Simulation summary

- β-Si3N4(0001) functionalized with NH2 at 6.0/nm² and NH at 6.0/nm², band of the antisymmetric Si-N stretch of NH bonded to two Si (one mode per cell) at the reacting site after the step N-H* + HfBr4 → N-HfBr3* + HBr, A_cell = 1.5 nm²: DFT (PBEsol) (remark: such values missed their lab check in r2SCAN+rVV10; the product may have lower forms) ν̃_harm 951 cm-1
- rock-salt magnesium oxide, substitutional F impurity at the O site paired with a substitutional B impurity at the Mg site (F_O–B_Mg), charge +2, Cs symmetry, local vibrational mode: the 3rd highest of 4, mostly of atoms other than the defect's B and F: PBEsol at r2SCAN's lattice (remark: its lab check passed, but had no case like this) ν_harm 846 cm-1